{"compound": "PtPd3Ga4", "space_group": "R3, No. 146", "system": "Al_{Ga} center (next to 6 Ga, 6 Pd and 1 Pt), site fraction 1/16", "method": "SevenNet-0 (machine-learned potential)", "energy of substitution [eV]": -0.60}
{"compound": "Al4Zr2C5", "space_group": "R-3m, No. 166", "system": "B_{C} center (next to 5 Al), site fraction 1/15", "method": "DFT (LDA)", "remark": "doubtful: it includes the strain energy of another functional's geometry", "energy of substitution [eV]": 2.17}